Calculated properties

Within DFT-LDA, ZnSe [P42/mnm] is found to have a highest zone-centre vibration of the computed cell of 247.5 cm⁻¹.
ScBrCl2 [P1, #1] was studied in DFT-LDA, where its highest zone-centre vibration of the computed cell equals 357.7 cm⁻¹.
B4 MgO was studied in r2SCAN meta-GGA, where its highest zone-centre vibration of the computed cell equals 584.5 cm⁻¹.
Bi2S2BrCl [Pmm2] was studied in r2SCAN+D3(BJ), where its highest zone-centre vibration of the computed cell equals 287.7 cm⁻¹.